Simulation summary

Calculations on single O₂ on free-standing 1L h-BN (one molecule) with a 13-atom vacancy of the three hexagons about one B, each of the 9 rim atoms bonded to one H with rev-vdW-DF2 on r2SCAN+rVV10 geometries (remark: r2SCAN+rVV10 missed its lab check on the few such cases measured) yield an energy of physisorption (negative if energetically favourable) of -0.104 eV.
With r2SCAN+rVV10 on rescaled rev-vdW-DF2 geometries, we obtain for atomic S on the Si/Ti-terminated Ti5Si3(0001) surface (2.1 S atoms/nm², most stable site) (remark: the same calculation in rev-vdW-DF2 missed its lab check on pure metals; the slab may have a lower magnetic state) a reaction energy for H₂S(g) → S(ads) + H₂(g) (negative if exothermic) of -3.27 eV.
With r2SCAN+rVV10 on rescaled rev-vdW-DF2 geometries, we obtain for the N adatom on the Si-terminated NbSi₂(10-12) surface (1.0 N/nm², most stable site) (remark: the same calculation in rev-vdW-DF2 missed its lab check on pure metals) a N adsorbate formation energy relative to NH₃(g) less 3/2 H₂(g) (negative means exothermic) of -0.33 eV.
Calculations on one Kr atom on free-standing graphene with a 16-atom hole (four rings, fused as in pyrene) whose 10 rim atoms are replaced by O with HSE06-D3(BJ) on r2SCAN+rVV10 geometries (remark: r2SCAN+rVV10 missed its lab check on the few such cases measured) yield an energy of physisorption (negative if energetically favourable) of -0.122 eV.